DFT results

PaCuKS$_{3}$ (space group #63) / r2SCAN shifted to the HSE06 gap / absorption threshold for vertical transitions at α = 10 μm⁻¹: 3.98 eV